First-principles data

Crystal & Space group & System & Functional & Remark & Electron affinity χ [eV] \\
\hline
Ge2O3 & - & neutral Ge vacancy (3-fold site) in a sheet, 30-atom cell & optB88-vdW & doubtful & 3.26 \\
(001)-oriented Ca$_3$TaN$_3$ surface & Cmcm & slab thickness = 5.1 Å & BLYP & - & 0.92 \\